DFT results

Zr$_{4}$Co$_{4}$NiPd [Pmmm], superlattice with 1/1 periodicity by DFT-r2SCAN -> average volume per atom 15 Å³/atom